Computed values

Task: estimate the r2SCAN meta-GGA result for cubic Mn4AgSe8 (F-43m, cubic).
Answer: average Bader charge of Ag 0.34 e, average Bader charge of Mn 1.18 e and average Bader charge of Se -0.63 e

Q: What does r2SCAN meta-GGA give for MgAl5 (Amm2)?
A: The ratio of absorption cross-section to particle volume for a small sphere suspended in water at wavelengths of 400 to 700 nm is 2.3 μm²/μm³ and the ratio of absorption cross-section to particle volume for a small sphere suspended in water at wavelengths of 700 to 1350 nm is 0.64 μm²/μm³.